Computed values

## hydroxylated monoclinic HfO$_2$(-111) surface (2.3 terminal OH/nm², 2.3 bridging OH/nm²), N atom (bonded to C and W; one of 2 alike) of intact adsorbed W(NtBu)2(NMe2)2, coverage 0.57 per nm²
HSE06 ΔSCF on r2SCAN+rVV10 geometries results
remark: its lab check passed, but had no case like this; at best metastable, as a reacted form is lower
BE(N 1s) relative to E$_{vac}$ of the surface prior to adsorption (single-line experimental calibration): 402.37 eV

## beta-Si$_3$N$_4$ (0001) (clean surface), N atom (bonded to 2 C and Si) of intact adsorbed SiH3(NiPr2), coverage 0.67 per nm²
HSE06 ΔSCF on r2SCAN+rVV10 geometries results
remark: its lab check passed, but had no case like this; the surface is metastable, as it has a lower form; at best metastable, as a reacted form is lower
BE(N 1s) relative to E$_{vac}$ of the surface prior to adsorption (single-line experimental calibration): 404.87 eV
E$_B$(N 1s) − E$_B$(substrate N 1s): 2.21 eV